r²SCAN+U+rVV10 gives SrCaCuO2I2 [Cmcm] a barrier to sliding of 4.78 meV/Å² and a barrier to sliding, at the harder gap if there are two of 4.78 meV/Å². r²SCAN+rVV10 predicts that 2H-TaS2 [P63/mmc] has a barrier to sliding of 2.02 meV/Å² and a barrier to sliding, at the harder gap if there are two of 2.02 meV/Å².